SeS (P1), (001) surface, ending in half a plane of Se over S, S, Se and S, from the bulk band edges by HSE → ionisation energy 5.6 eV
trigonal Ba$_3$Y$_2$WO$_9$(10$\bar{1}$1) surface (P$\bar{3}$m1), Y-terminated, with 2 O beneath, from the bulk band edges by HSE → ionisation energy 4.5 eV
tetragonal Al$_2$WO$_6$(101) surface (P4$_2$/mnm), O-terminated, with Al, O, O and W beneath, from the bulk band edges by r²SCAN → ionisation energy 7.0 eV
HgCd2SeS2 (Cmc21), (310) surface, ending in HgCd2SeS2 over HgCd2SeS2, from the bulk band edges by HSE → ionisation energy 6.4 eV
tetragonal AgGaGeSe$_4$(001) surface (I$\bar{4}$), terminated by a half layer of Ge, with 2 Se beneath, from the bulk band edges by r²SCAN+rVV10 → ionisation energy 5.9 eV
skutterudite Rh$_2$Ge$_3$Se$_3$(11$\bar{2}$0) surface, terminated by a half layer of Rh$_4$Ge$_2$Se$_2$, with Ge$_2$Se$_2$ beneath, from the bulk band edges by r²SCAN → ionisation energy 4.6 eV
monoclinic P$_2$Te$_2$O$_9$(010) surface (Cc), O-terminated, with Te beneath, from the bulk band edges by HSE → ionisation energy 9.0 eV
NaCaAlF6 (P321), (10-10) surface, ending in F over F, F and NaCaAl, from the bulk band edges by HSE → ionisation energy 10.9 eV
tetragonal germanium ditelluride (GeTe$_2$) (I$\bar{4}$2d), (101)-oriented surface, terminated by a half layer of Te, with Te and Ge beneath, from the bulk band edges by HSE → ionisation energy 5.0 eV
rhombohedral perovskite lanthanum gallate(10$\bar{1}$4) surface, O-terminated, with LaGaO beneath, from the bulk band edges by HSE → ionisation energy 7.4 eV
monoclinic La$_5$O$_2$NS$_4$(201) surface (C2/m), S-terminated, with N beneath, from the bulk band edges by HSE → ionisation energy 5.1 eV
rhombohedral La$_2$TeF$_4$(0001) surface (R$\bar{3}$m), F-terminated, with F and La beneath, from the bulk band edges by HSE → ionisation energy 4.2 eV
tetragonal Be$_2$SnSiP$_4$(001) surface (I$\bar{4}$), terminated by a half layer of BeSn, with 2 P beneath, from the bulk band edges by r²SCAN → ionisation energy 5.0 eV
fibrous red P (P-1), (-111) surface, ending in 12 P over P, from the bulk band edges by r²SCAN+rVV10 → ionisation energy 5.7 eV
MgGa2O4 (P4122), (001) surface, ending in half a plane of Ga over MgGaO4, from the bulk band edges by r²SCAN → ionisation energy 6.8 eV
Cd3ZnS4 (P-43m), (100) surface, ending in half a plane of Cd over 2 S, from the bulk band edges by r²SCAN → ionisation energy 5.8 eV